Calculated properties

When a neutral Mg vacancy in MgO [Fm-3m] (32-atom cell, Mg-rich) is calculated with LDA (remark: doubtful: it includes the strain energy of another functional's geometry), the energy of formation is 9.06 eV. When neutral Te on the Ge site in tetragonal Ge2ScTaTe2 [P4mm, tetragonal] (24-atom cell, from the pure elements) is calculated with LDA (remark: doubtful: it includes the strain energy of another functional's geometry), the energy of formation is 0.70 eV.